15R-ZnS (R3m)
functional: DFT-r2SCAN
remark: doubtful: a label or description may not fit the structure that was computed
a: 3.807 angstrom
lattice constant c: 46.81 angstrom
experimental value: a = 3.822, c = 46.79 Å (SiC-type polytype, c = 46.79 A)

Sc2InAlN4 (R3m), +1.5% biaxial strain in the (0001) plane
functional: DFT-r2SCAN
a: 3.192 angstrom
lattice constant c: 30.55 angstrom
calculated density: 5.317 g/cm³
average nearest-neighbour interatomic distance: 2.215 angstrom
min. N–1NN distance: 2.140 angstrom
maximum distance from N to its first-shell neighbors: 2.332 angstrom

aluminum monophosphide (Cmc2_1)
functional: DFT-r2SCAN
a: 3.864 angstrom
b-axis lattice constant: 6.687 angstrom
lattice constant c: 6.345 angstrom
calculated density: 2.348 g/cm³
average nearest-neighbour interatomic distance: 2.367 angstrom
mean separation ⟨d⟩ between aluminum and its 4 closest neighbors: 2.370 angstrom
experimental value: AlP (cubic, F-43m): density = 2.4 g/cm³ (300 K)

Zr3Ti6CN2 (C2/m), +2.4% biaxial strain in the (001) plane
functional: DFT-r2SCAN
a: 7.895 angstrom
b-axis lattice constant: 8.779 angstrom
lattice constant c: 5.522 angstrom
calculated density: 5.228 g/cm³
average nearest-neighbour interatomic distance: 2.141 angstrom
min. C–1NN distance: 2.096 angstrom

francium yttrium selenide FrYSe2 (R-3m), +0.8% uniaxial strain along [11-20]
functional: DFT-HSE06
a: 4.263 angstrom
lattice constant c: 25.40 angstrom
calculated density: 5.825 g/cm³
average nearest-neighbour interatomic distance: 3.087 angstrom
min. Fr–1NN distance: 3.657 angstrom
maximum distance from Fr to its first-shell neighbors: 3.659 angstrom

zirconium(IV) selenide (R-3m), -1.5% biaxial strain in the (0001) plane
functional: HSE06+D3
a: 3.720 angstrom
lattice constant c: 19.59 angstrom
calculated density: 5.288 g/cm³
average nearest-neighbour interatomic distance: 2.672 angstrom
min. Zr–1NN distance: 2.672 angstrom
maximum distance from Zr to its first-shell neighbors: 2.672 angstrom
experimental value: unstrained ZrSe2 (hexagonal, P-3m1): density = 5.48 g/cm³

TaW5 intermetallic (P-1)
functional: DFT-r2SCAN
a: 3.182 angstrom
b-axis lattice constant: 5.288 angstrom
lattice constant c: 6.382 angstrom
calculated density: 18.81 g/cm³
average nearest-neighbour interatomic distance: 2.743 angstrom
mean separation ⟨d⟩ between tantalum and its 8 closest neighbors: 2.779 angstrom

AgBSe2 (Cc), at 4 GPa
functional: DFT-PBEsol
a: 4.186 angstrom
b-axis lattice constant: 13.30 angstrom
lattice constant c: 5.668 angstrom
calculated density: 6.199 g/cm³
average nearest-neighbour interatomic distance: 2.087 angstrom